[PBEsol on HSE06 geometries] 3C-SiC [F-43m], Fe on Si's site, 3C polytype, charge +2, spin 1, about Td symmetry, nucleus: C with 4 Si at 1.87 to 1.90 Å, 3.62 Å from the atom with the most spin, mean of 12 alike (remark: may be spin-contaminated): ¹³C Fermi contact term a = 0.51 MHz, dipolar part of the ¹³C hyperfine interaction, (A∥ − A_iso)/2 = 0.82 MHz, ∫(ρ↑ − ρ↓) dV over the atom's Voronoi cell = 0.006 electrons
[r2SCAN on HSE06 geometries] diamond (C), Pt on a lattice site, charge -2, spin 1, about C3v symmetry, nucleus: C with 4 C at 1.48 to 1.56 Å and 1 Pt at 2.52 Å, 2.52 Å from the atom with the most spin, mean of 3 alike (remark: the ground state is unsure; in a test radical the isotropic part was over 25% off the all-electron value): ¹³C Fermi contact term a = 6.49 MHz, dipolar part of the ¹³C hyperfine interaction, (A∥ − A_iso)/2 = 0.50 MHz